## ZnCr2GeO6 (R3, no. 146)
vdW-DF2 results
maximum site-projected spin moment: 2.809 Bohr magnetons